DFT results

We ran DFT (r2SCAN) on Hf₃Ta₂WN₆ (P3m1) and found that its ρ is 14.73 g/cm3, its average nearest-neighbor distance ⟨dNN⟩ is 2.198 angstrom, its unit cell dimension a is 3.006 angstrom, its cell parameter along the c axis is 16.79 angstrom and its average distance from the W site to its 6 nearest neighbors is 2.168 angstrom.